## LaNiP in P6_3/mmc, No. 194, point defect O_P, substituted fraction x = 1/12
DFT-HSE06 results
density of states within about 0.4 eV of the Fermi level: 0.268 states/eV per atom

## LaNiSi2, (11-20) film, slab thickness of about 8 Å, indexed in the ordered cell, La atoms nearest the surface replaced with Y
DFT-r2SCAN results
density of states within about 0.2 eV of the Fermi level: 0.406 states/eV per atom